DFT results

Task: estimate the r2SCAN+rVV10 result for Ag2As4Sr3 (C2/m, No. 12).
Answer: real permittivity ε′ at 633 nm 7.9 and ε″(633 nm) 8.6

Task: estimate the r²SCAN result for CuLa2Ni3P4 (P-4m2, No. 115).
Answer: real permittivity ε′ at 633 nm 4.7 and ε″(633 nm) 15